Calculated properties

r²SCAN gives the V_Ti–I complex in TiC (titanium carbide) [Fm-3m, cubic] (I next to 6 C) (remark: not checked against measurements; the small cell strains the interstitial, raising its energy; the lone vacancy reconstructs, with host C displaced off the lattice sites) a binding energy of interstitial I to the vacancy (positive if they attract, without zero-point energy) of 5.93 eV and a binding energy of interstitial I to the vacancy (positive if they attract, with zero-point energy) of 5.95 eV.

r2SCAN+rVV10 on rescaled r2SCAN geometries predicts that I trapped at a vacancy of Ru in RuSi [Pm-3m] (I next to 8 Si and 6 Ru) (remark: not checked against measurements; the small cell strains the interstitial, raising its energy) has a binding energy of interstitial I to the vacancy (positive if they attract, without zero-point energy) of 5.04 eV and a binding energy of interstitial I to the vacancy (positive if they attract, with zero-point energy from r2SCAN) of 5.05 eV.